{"compound": "CaPtGa2", "space_group": "Cmcm", "method": "r2SCAN meta-GGA", "imaginary dielectric function ε2 (interband only) at 0.5 eV": 32, "imaginary dielectric function ε2 (interband only) at 0.75 eV": 31, "imaginary dielectric function ε2 (interband only) at 1 eV": 30, "imaginary dielectric function ε2 (interband only) at 1.25 eV": 22, "imaginary dielectric function ε2 (interband only) at 1.5 eV": 18, "imaginary dielectric function ε2 (interband only) at 2 eV": 15}
{"compound": "NbRuGe", "space_group": "Pnma", "method": "r2SCAN meta-GGA", "imaginary dielectric function ε2 (interband only) at 0.5 eV": 24, "imaginary dielectric function ε2 (interband only) at 0.75 eV": 33, "imaginary dielectric function ε2 (interband only) at 1 eV": 44, "imaginary dielectric function ε2 (interband only) at 1.25 eV": 44, "imaginary dielectric function ε2 (interband only) at 1.5 eV": 31, "imaginary dielectric function ε2 (interband only) at 2 eV": 27}
{"compound": "HfNbMn4", "space_group": "F-43m", "method": "r2SCAN meta-GGA", "imaginary dielectric function ε2 (interband only) at 0.5 eV": 65, "imaginary dielectric function ε2 (interband only) at 0.75 eV": 53, "imaginary dielectric function ε2 (interband only) at 1 eV": 45, "imaginary dielectric function ε2 (interband only) at 1.25 eV": 38, "imaginary dielectric function ε2 (interband only) at 1.5 eV": 34, "imaginary dielectric function ε2 (interband only) at 2 eV": 24}
{"compound": "LaIr2SnGe", "space_group": "P4/nmm", "method": "r2SCAN meta-GGA", "imaginary dielectric function ε2 (interband only) at 0.5 eV": 46, "imaginary dielectric function ε2 (interband only) at 0.75 eV": 46, "imaginary dielectric function ε2 (interband only) at 1 eV": 36, "imaginary dielectric function ε2 (interband only) at 1.25 eV": 24, "imaginary dielectric function ε2 (interband only) at 1.5 eV": 21, "imaginary dielectric function ε2 (interband only) at 2 eV": 16}
{"compound": "Nb2Ru5AlSi2", "space_group": "P4/mbm", "method": "r2SCAN meta-GGA", "imaginary dielectric function ε2 (interband only) at 0.5 eV": 13, "imaginary dielectric function ε2 (interband only) at 0.75 eV": 24, "imaginary dielectric function ε2 (interband only) at 1 eV": 30, "imaginary dielectric function ε2 (interband only) at 1.25 eV": 28, "imaginary dielectric function ε2 (interband only) at 1.5 eV": 33, "imaginary dielectric function ε2 (interband only) at 2 eV": 24}
{"compound": "ordered Zr0.25Ti0.75Sb0.5As0.5", "space_group": "P3m1", "method": "r2SCAN meta-GGA", "imaginary dielectric function ε2 (interband only) at 0.5 eV": 52, "imaginary dielectric function ε2 (interband only) at 0.75 eV": 40, "imaginary dielectric function ε2 (interband only) at 1 eV": 33, "imaginary dielectric function ε2 (interband only) at 1.25 eV": 25, "imaginary dielectric function ε2 (interband only) at 1.5 eV": 21, "imaginary dielectric function ε2 (interband only) at 2 eV": 18}
{"compound": "Zn2Ga2Bi", "space_group": "I4/mmm", "method": "r2SCAN meta-GGA", "imaginary dielectric function ε2 (interband only) at 0.5 eV": 90, "imaginary dielectric function ε2 (interband only) at 0.75 eV": 84, "imaginary dielectric function ε2 (interband only) at 1 eV": 76, "imaginary dielectric function ε2 (interband only) at 1.25 eV": 68, "imaginary dielectric function ε2 (interband only) at 1.5 eV": 63, "imaginary dielectric function ε2 (interband only) at 2 eV": 33}
{"compound": "Zr8C4O3", "space_group": "C2/m", "method": "r2SCAN meta-GGA", "imaginary dielectric function ε2 (interband only) at 3 eV": 7.6, "imaginary dielectric function ε2 (interband only) at 5 eV": 7.5}
{"compound": "Ni9Sn2Te", "space_group": "P4/mmm", "method": "r2SCAN meta-GGA", "imaginary dielectric function ε2 (interband only) at 0.5 eV": 39, "imaginary dielectric function ε2 (interband only) at 0.75 eV": 47, "imaginary dielectric function ε2 (interband only) at 1 eV": 61, "imaginary dielectric function ε2 (interband only) at 1.25 eV": 56, "imaginary dielectric function ε2 (interband only) at 1.5 eV": 41, "imaginary dielectric function ε2 (interband only) at 2 eV": 18}
{"compound": "La4IrGa12", "space_group": "Im-3m", "method": "r2SCAN meta-GGA", "imaginary dielectric function ε2 (interband only) at 0.5 eV": 87, "imaginary dielectric function ε2 (interband only) at 0.75 eV": 54, "imaginary dielectric function ε2 (interband only) at 1 eV": 33, "imaginary dielectric function ε2 (interband only) at 1.25 eV": 48, "imaginary dielectric function ε2 (interband only) at 1.5 eV": 35, "imaginary dielectric function ε2 (interband only) at 2 eV": 28}
{"compound": "LaYAu4", "space_group": "C2/m", "method": "r2SCAN meta-GGA", "imaginary dielectric function ε2 (interband only) at 3 eV": 10, "imaginary dielectric function ε2 (interband only) at 5 eV": 8.1}
{"compound": "Ba3PdAs4", "space_group": "Immm", "method": "r2SCAN+rVV10", "imaginary dielectric function ε2 (interband only) at 3 eV": 11, "imaginary dielectric function ε2 (interband only) at 5 eV": 6.5}
{"compound": "ScHfN", "space_group": "P3m1", "method": "r2SCAN meta-GGA", "imaginary dielectric function ε2 (interband only) at 0.5 eV": 14, "imaginary dielectric function ε2 (interband only) at 0.75 eV": 13, "imaginary dielectric function ε2 (interband only) at 1 eV": 31, "imaginary dielectric function ε2 (interband only) at 1.25 eV": 26, "imaginary dielectric function ε2 (interband only) at 1.5 eV": 10, "imaginary dielectric function ε2 (interband only) at 2 eV": 12}
{"compound": "BaGaAl3", "space_group": "I4mm", "method": "r2SCAN meta-GGA", "imaginary dielectric function ε2 (interband only) at 0.5 eV": 28, "imaginary dielectric function ε2 (interband only) at 0.75 eV": 29, "imaginary dielectric function ε2 (interband only) at 1 eV": 23, "imaginary dielectric function ε2 (interband only) at 1.25 eV": 21, "imaginary dielectric function ε2 (interband only) at 1.5 eV": 23, "imaginary dielectric function ε2 (interband only) at 2 eV": 32}
{"compound": "Gd2Ni2Cu", "space_group": "Immm", "method": "r2SCAN meta-GGA", "imaginary dielectric function ε2 (interband only) at 0.5 eV": 49, "imaginary dielectric function ε2 (interband only) at 0.75 eV": 40, "imaginary dielectric function ε2 (interband only) at 1 eV": 33, "imaginary dielectric function ε2 (interband only) at 1.25 eV": 27, "imaginary dielectric function ε2 (interband only) at 1.5 eV": 23, "imaginary dielectric function ε2 (interband only) at 2 eV": 20}
{"compound": "SrCuGa2Si", "space_group": "Imm2", "method": "r2SCAN meta-GGA", "imaginary dielectric function ε2 (interband only) at 3 eV": 18, "imaginary dielectric function ε2 (interband only) at 5 eV": 7.8}